Compound  Space group  Case  Functional  F–Zn nearest-neighbour bond length for charge -1 [Å]
inverse spinel zinc orthostannate  P4122, No. 91  interstitial fluorine atom  DD-RSH-CAM  1.89